Calculated properties

A surface Mo atom (bonded to 10 Mo, and to 2 C of the adsorbate; 0.1 Å above the adsorbate-free surface's top heavy atom) beside intact adsorbed dicobalt hexacarbonyl tert-butylacetylene on clean Mo(110) (areal coverage of 0.65 per square nanometer) was studied in r2SCAN on r2SCAN+rVV10 geometries (remark: partly dissociated, with a bond stretched by over 18%), where its Mo Bader charge (ground state) equals 0.33 e and its q_Bader(Mo) with the core hole (hole charge included) equals -0.15 e.